| Crystal | Case | Theory | Remark | Adsorption energy relative to that on the clean surface (positive = destabilized) [eV] |
|---|---|---|---|---|
| HI on I/Rh(111) at an I precoverage of 6.0 atoms/nm² | 1.01 nm² cell | optB88-vdW//rev-vdW-DF2 | the same calculation in rev-vdW-DF2 missed its lab check on clean surfaces; an adsorbed state may be short-lived | 0.19 |
| Ru(dmbd)(CO)3 adsorbed on Ru(0001) precovered with 0.6 dmbd per nm² | 1.59 nm² cell, dmbd: 2,3-dimethylbutadiene | optB88-vdW//rev-vdW-DF2 | the same calculation in rev-vdW-DF2 missed its lab check on clean surfaces; a ligand is bound by another atom than usual; an adsorbed state may be short-lived | -0.07 |